Calculated properties

ScInO3 in R32, neutral Cu interstitial, 40-atom cell, from the pure elements by PET-OMat-S (machine-learned potential) => formation enthalpy 3.2 eV
SSeW in R3m, rhombohedral, sheet, 4 ML by PBE+D3(BJ) => cleavage energy 0.7 J m-2
chalcopyrite MgSiP2 in I-42d, neutral P vacancy, 32-atom cell, from the pure elements by LDA (remark: doubtful: it includes the strain energy of another functional's geometry) => formation enthalpy 3.1 eV
C₂PTa₃ in R32, rhombohedral by PET-OMAD-S (machine-learned potential) => bulk modulus B_0 241 GPa
MoN₄TaW₂ in Amm2, orthorhombic by PET-OMat-S (machine-learned potential) => shear modulus (VRH average) 160.9 GPa, Young's modulus E in the Hill approximation 420.1 GPa, ν_H 0.305
AsK₄Li₂P in Amm2, orthorhombic, neutral Li-site vacancy (V(Li)), (001) biaxial strain ε = -3% (indexed on the ordered crystal's axes), 32 atoms per cell by PBE => highest spin moment of any atom 0.150 μB
BaCaO₆Zr₂ in Fm3̄m, cubic by MACE-MPA-0+D3(BJ) (machine-learned potential) => bulk modulus B_0 162 GPa
WGeSi in C2/m, (001) surface, 18.3 Å film by PBE => WF 4.8 eV
Pb8SnSiGe2 in I4/mmm by SevenNet-l3i5 (machine-learned potential) => volume 32 A^3/atom
KO₃Pd₂ in R3̄m, rhombohedral, neutral O-site vacancy (V(O)), 24-atom supercell, elemental reference states by MACE-MPA-0 (machine-learned potential) => formation enthalpy 2.6 eV
rock-salt BaTe in Fm-3m, (110) surface, 14.7 Å film by PBEsol => average nearest-neighbor distance 3.390 angstrom, vertical distance between the film's topmost and bottommost nuclei 12.25 angstrom, shortest interatomic distance 3.342 angstrom
tetragonal WSi2 in I4/mmm by PBEsol => lattice constant a 3.206 angstrom, unit-cell edge length c 7.828 angstrom [experimental value: a = 3.212, c = 7.88 Å (tetragonal)]